Calculated properties

r2SCAN run on MoTiZrN3 (space group P312, trigonal) finished: basal-plane resistivity due to electron-phonon scattering at 300 K = 62.78 μΩ·cm, e-ph resistivity at 300 K (I ∥ c) = 75.57 μΩ·cm, λ = 0.534, electron mean free path at 300 K = 2.896 nm